First-principles data

compound, symmetry, system, functional, result
GeP2S6, R3, 300 K, r2SCAN+rVV10, lattice thermal conductivity 6.3 W/(m K); kL (no isotope scattering) 6.3 W/(m K); polycrystalline lattice thermal conductivity (100 nm grain size) 3.5 W/(m K); phonon thermal diffusivity 3.8 mm²/s; heat capacity at constant volume (Cv) 1.65 MJ/(m³ K); heat-capacity-weighted phonon–phonon linewidth in per cent of frequency 1.6
Mn2VO6, P42/mnm, at 300 K, r2SCAN+U, lattice thermal conductivity 28 W/(m K); kL (no isotope scattering) 28 W/(m K); polycrystalline lattice thermal conductivity (100 nm grain size) 16 W/(m K); phonon thermal diffusivity 8.9 mm²/s; heat capacity at constant volume (Cv) 3.12 MJ/(m³ K); heat-capacity-weighted phonon–phonon linewidth in per cent of frequency 0.95
Ca2NbO3N, Cmc21, at 600 K, r2SCAN meta-GGA, κL along a 3.6 W/(m K); κph ∥ b 3.9 W/(m K); LTC along the c-axis 4.7 W/(m K)
Y(SeO3)F, P21/c, at 300 K, r2SCAN meta-GGA, κL along a 3.4 W/(m K); κph ∥ b 2.8 W/(m K); LTC along the c-axis 2.7 W/(m K)